First-principles data

We ran HSE06 on Ni₄SeO₃ (space group I4̄2m, tetragonal) and found that its energy of mixing from NiO and NiSe in the P42/mmc structure is 253.2 meV/atom.
We ran HISS on Ni₂SeO (space group Fmmm, orthorhombic) (remark: doubtful: the cell and its end members may not have kept one structure) and found that its energy of mixing from NiO and NiSe in the P42/mmc structure is 371.1 meV/atom.